Within r2SCANh, antiperovskite Ca3SbN is found to have a magnetization M of 0.00 μ_B/atom. Within DFT (r2SCAN), tetragonal Au2ZnAl in P4mm is found to have a magnetization M of 0.00 μ_B/atom. cubic V4W3Al in Im-3m was studied in DFT (r2SCAN), where its magnetization M equals 0.00 μ_B/atom. Within DFT (r2SCAN), orthorhombic BaGe2O5 (barium digermanate) in Cmce is found to have a magnetization M of 0.00 μ_B/atom. Within DFT (r2SCAN), rhombohedral SmAgO2 in R-3m (remark: 4f moments left out) is found to have a magnetization M of 0.00 μ_B/atom. La3ZnN in Pm-3m was studied in DFT (r2SCAN), where its magnetization M equals 0.00 μ_B/atom. rhombohedral Sn3Te4 in R-3m was studied in r2SCAN+rVV10, where its magnetization M equals 0.00 μ_B/atom. cubic Ba2Sr6Ni in Fm-3m was studied in r2SCAN+rVV10 (remark: the magnetic order is undecided), where its magnetization M equals 0.04 μ_B/atom.